Calculated properties

Calculations on the formation of Ir* and F* from IrF* on the Ir(211) surface with O preadsorbed at an areal density of 11.0 nm⁻² (1.09 nm² cell) with harmonic transition-state theory on optB88-vdW//rev-vdW-DF2 (remark: the same calculation in rev-vdW-DF2 missed its lab check on clean surfaces' barriers; the layer rearranges into a higher form than its reference, and a lower one may exist; an adsorbed state may be short-lived; the barrier may be too high, as the path starts above the reactants' lowest state; the search may have missed a lower arrangement of the layer) yield a log10(k_rev/s⁻¹) at 300 °C, per site at unit coverages of 10.4.

Calculations on Cu in place of one Mo atom 0.7 Å below the stepped Mo(321) surface with rev-vdW-DF2 (remark: this method missed its lab check on pure metals) yield a substitutional formation energy E_form (Cu supplied by solid copper, Mo removed to solid molybdenum) of 0.23 eV and an energy change on moving the impurity to this site from an equivalent site 4.0 Å below the surface of -0.84 eV.

With r2SCAN-D4/SMD//B3LYP-D4, we obtain for the aqueous cleavage of the Si-Si bond of SiH(GeH3)2-SiH3 (a cluster model of SiGe) by water (3 further explicit waters, in pure water, direct path with no adduct) (remark: this method missed its lab check; in ωB97M-V/SMD it lies below a neighboring minimum, so is no barrier from that side) a free energy of the second transition state (3 hydrogen transfers) with respect to the isolated reactants at 25 °C of 116.4 kJ/mol.

Calculations on the initial uptake of HfCl4 after the inhibitor butanal (100 Pa; a full layer wherever it stays) on pair of bare Ru(0001) and, as its reference, amorphous SiO2 with 4.1 OH/nm² (precursor at 10 Pa) with transition-state theory on optB88-vdW//r2SCAN+rVV10 (no better than guessing on published processes) (remark: r2SCAN+rVV10 missed its lab check on sticking probabilities; first steps on ideal surfaces, not a film's selectivity; one patch of a glass that a learned potential made; the slab has a lower form; this approach missed its lab check on selectivity; uptake on Ru(0001) is rough) yield a log10 of the uptake selectivity for Ru(0001) over SiO2 (ratio of rates) at 150 °C of -0.2, a log10 of the uptake selectivity for Ru(0001) over SiO2 (ratio of rates) at 250 °C of -0.7 and a log10 of the uptake selectivity for Ru(0001) over SiO2 (ratio of rates) at 350 °C of -1.1.

Calculations on the surface reaction CH2C(CH2)CO_ads → CH2CCH2_ads + CO_ads over Ru(10-11) with optB88-vdW//rev-vdW-DF2 (remark: the same calculation in rev-vdW-DF2 missed its lab check) yield an energy barrier for the surface reaction from the adsorbed initial state of 0.53 eV.

With a collision-limit estimate on ωB97M-V//PBE0-D3(BJ), we obtain for the gas-phase reaction InCl2(NHMe) → InCl2 + NHMe (remark: not checked against measurements) an upper-bound log10 k(p→∞) at 200 °C, with k in s⁻¹ of -9.5, an upper-bound log10 k(p→∞) at 300 °C, with k in s⁻¹ of -4.5 and an upper-bound log10 k(p→∞) at 400 °C, with k in s⁻¹ of -1.0.

Calculations on interstitial N in MgAl2O4 spinel (Fd-3m) with HSE06 (remark: a lower state may be missing; the host's gap may be too narrow; this method missed its lab check) yield an E(−/3−) - E_VBM of 5.90 eV and an E_CBM - E(−/3−) of 1.28 eV.

Calculations on the aqueous cleavage of the Si-H bond of Si(OSiH3)3-H (a cluster model of silicon's native oxide) by water (helped by NH3) (3 further explicit waters, etchant at 1 mol/L, associative path) with r2SCAN-D4/SMD//B3LYP-D4 (remark: this method missed its lab check) yield a Gibbs energy change ΔG for forming the prereaction complex from the separated reactants at 25 °C of 34.7 kJ/mol, a ΔG_TS1 referenced to the separate reactants (Si–O bond making and H transfer, T = 25 °C) of 49.0 kJ/mol, a Gibbs energy of the addition intermediate at 25 °C measured from the isolated reactants of 30.1 kJ/mol, a G(TS2) − G(separated reactants) for the Si–H bond-breaking and H-transfer step at 25 °C of 59.1 kJ/mol and a relative Gibbs energy of the post-reaction complex (25 °C, separated reactants as zero) of -72.8 kJ/mol.

Calculations on a pair of N-on-S defects facing each other across a suspended 2H-WS2 monolayer with rev-vdW-DF2 (remark: a lower bound, as the guest's own compounds aren't counted; not checked against measurements) yield an E^f(q = 0) at the W-rich limit, N chemical potential set by gaseous N2 of 0.86 eV and an E^f(q = 0) at the S-rich limit, N chemical potential set by gaseous N2 of 3.35 eV.

Calculations on a free-standing 1T-ZrS2 monolayer with one Zr atom replaced by vanadium with r2SCAN+rVV10 + SOC (remark: such values missed their lab check) yield an E(0/−) - E_VBM of 0.71 eV, an E_CBM - E(0/−) of 0.78 eV, an absolute (0/-1) transition level (vacuum level = 0) of -6.05 eV, an E(−/2−) - E_VBM of 1.71 eV, an E_CBM - E(−/2−) of -0.21 eV and an absolute (-1/-2) transition level (vacuum level = 0) of -5.05 eV.

With HSE06 on r2SCAN geometries, we obtain for an O atom (bonded to 3 In and 1 Ga; 3.44 Å from the defect) at interstitial H (charge +1; as a hydroxyl; nearest metals In at 2.6 Å, In at 2.6 Å, In at 2.7 Å, Ga at 2.8 Å and In at 3.0 Å) in amorphous InGaZnO_x (In/Ga/Zn molar ratio 4/2/3) (remark: such values missed their lab check; a learned potential made the glass) a ¹⁷O quadrupole coupling constant (C_Q) of 2.38 MHz.

Calculations on P on Si's site next to interstitial H in 4H-SiC (P63mc) (on the hexagonal site of Si, net spin 1 μB at charge +1 and 0 μB at charge 0, in a metastable form at charge +1) with r2SCAN (remark: one charge is never the lowest (negative U); such energies were too low in their lab check) yield a vertical luminescence energy for conduction-band electron capture, initial defect charge +1 of 1.59 eV and an optical ionization energy (vertical) for hole detrapping from charge +1 of 1.01 eV.